Calculated properties

When ScZr<sub>2</sub>In (100) in #139 is calculated with r²SCAN+rVV10, the vacuum work function is 3.72 eV.